DFT results

Calculations on gaseous NbH5 (name: niobium pentahydride) with ωB97M-V//ωB97X-D3(BJ) yield a contribution of niobium 4d atomic orbitals to the molecular orbital holding the excess electron in the relaxed anion of 99 % and a r<sub>rms</sub> of the extra electron's orbital in the relaxed anion of 1.3 Å.